| compound | case | method | remark | result |
|---|---|---|---|---|
| H-decorated S_Si near the interface of SiO2 on Si(001), interface model 3 | 3.7 Å into the Si from interface 1 | DFT (r2SCAN) | one site in one model; not checked against measurements | detachment energy of hydrogen as a free atom, with the charge state staying at +1 2.91 eV; detachment energy of hydrogen as a free atom, with the charge state staying at 0 2.53 eV; binding energy Eb with respect to a free H atom (EF at the Si VBM, Eb > 0 if bound) 2.91 eV; binding energy referenced to a single H atom in vacuum (Fermi level midway between the Si VBM and CBM, positive for exothermic binding) 2.91 eV; binding energy referenced to a single H atom in vacuum (n-type limit with EF at the Si CBM, positive for exothermic binding) 2.64 eV |
| Ca on Ga's site with added H near the interface of Al2O3 on GaN(0001) | 3.3 Å into the GaN from interface 1, the Ga face, (0001), of GaN against Al2O3 | HISS | one site in one model; its depth differs with its charge; not checked against measurements | detachment energy of hydrogen as a free atom, with the charge state staying at 0 4.08 eV; BE w.r.t. free H atom (positive = bound, midgap EF in GaN) 3.16 eV; energy gain on capture of a neutral H atom from vacuum (Fermi level at the GaN conduction-band minimum, positive if exothermic) 1.13 eV |
| Si vacancy with added H near the interface of nitrided SiO2 on 4H-SiC(11-20) | 2.2 Å into the 4H-SiC from interface 1 | HISS | one site in one model; the defect moves or rebonds away from this site; the passivant doesn't stay bonded at the defect; its rebonding leaves an atom further out short of a bond; its depth differs with its charge; not checked against measurements | BE vs. free H atom (EF at 4H-SiC VB edge, positive = bound) 3.42 eV |